First-principles data

[PBEsol ΔSCF on r2SCAN+rVV10 geometries] bare Ge(100), with buckled dimers (p(2×2)), surface Ge atom (bonded to H and 3 Ge; 0.4 Å below the adsorbate-free surface's top heavy atom) beside the adsorbed product of the step MeOH → OMe* + H* (MeOH dissociates at a bond to H), coverage 0.78 per nm² (remark: a 3p hole stands in for the 3d one; the product may have lower forms): Ge 3d5/2 core-level binding energy (CLBE, from the surface's pre-adsorption vacuum level, aligned to one measured peak) = 33.86 eV, Ge 3d5/2 core-level shift with respect to the substrate line = 0.04 eV